Calculated properties

Calculations on CsKBaMnBr6 [P3m1] with SCAN+rVV10 (remark: doubtful) yield a hole effective mass mh* harmonically averaged over directions of 2.515 m₀.